MoK12O6 in R-3, no. 148 | r2SCAN | formation energy from the elements -1.19 eV atom⁻¹